First-principles data

We ran PBEsol on triclinic Ag2GaBTe3Se (P1) and found that its highest zone-center phonon frequency of the computed cell is 525.8 cm^-1 and its excess enthalpy over a mechanical mixture of I-4 Ag2GaBSe4 and I-4 Ag2GaBTe4 is 7.735 meV atom⁻¹.
We ran PBEsol on tetragonal MnAl2Te4 (I-42m) (+1.12% shear, axes [001] and [110]) and found that its highest zone-center phonon frequency of the computed cell is 359.7 cm^-1, its largest local spin magnetic moment μ_spin is 4.202 μB, its E_strain is 0.223 meV atom⁻¹ and its shear stress σs is 0.211 GPa.
When tetragonal ordered InP0.5Sb0.5 (I-42d) is calculated with optB88-vdW, the highest zone-center phonon frequency of the computed cell is 293.1 cm^-1.
When orthorhombic ordered SnS0.4Se0.6 (Immm) is calculated with PET-OMat-S (machine-learned potential), the highest zone-center phonon frequency of the computed cell is 179.1 cm^-1.
We ran MACE-MPA-0+D3(BJ) (machine-learned potential) on cubic BeCd3Te4 (P-43m) and found that its highest zone-center phonon frequency of the computed cell is 425.0 cm^-1.
We ran PET-MAD-S 1.6 (machine-learned potential) on orthorhombic ordered PbSe1.5S0.5 (Fmm2) and found that its highest zone-center phonon frequency of the computed cell is 338.0 cm^-1.
We ran HSE06 on rhombohedral BaTiS3 (R-3c) and found that its highest zone-center phonon frequency of the computed cell is 431.6 cm^-1.
When orthorhombic ordered Cs0.5Na0.5C (Pmmn) is calculated with r2SCAN, the highest zone-center phonon frequency of the computed cell is 1883 cm^-1.
When Si2STe3 (Cm) is calculated with PET-OMAD-S+D3(BJ) (machine-learned potential), the highest zone-center phonon frequency of the computed cell is 502.2 cm^-1.
When monoclinic Bi2AsP5S12 (Pm) is calculated with PET-MAD-S 1.6+D3(BJ) (machine-learned potential), the highest zone-center phonon frequency of the computed cell is 504.4 cm^-1.
We ran r2SCAN on tetragonal Ba2Sb (I4/mmm) and found that its highest zone-center phonon frequency of the computed cell is 110.3 cm^-1.
When monoclinic Sc3HfZr2Ni6 (C2/m) is calculated with PET-OMat-S (machine-learned potential) (remark: doubtful: the cells may differ in a second way, such as a distortion that only some of them made, so their differences needn't come from the stated change), the highest zone-center phonon frequency of the computed cell is 230.1 cm^-1.